First-principles data

With r2SCAN, we obtain for an In atom (bonded to 5 O; to 6 O without the defect; 2.61 Å from the defect) at interstitial H (charge -1; as a hydroxyl; nearest metals Zn at 2.5 Å, In at 2.6 Å, Zn at 2.6 Å, In at 3.0 Å and Zn at 3.0 Å) in low-density a-InGaZnO4 (ρ = 4.75 g/cm³) (remark: such values missed their lab check, which had only other elements; a learned potential made the glass; it may ionize in a larger cell; metals trap two of the electrons, and in HSE06 such forms are almost never as stable as charge +1) a QCC C_Q for In-115 of -245 MHz and an EFG tensor asymmetry of 0.70.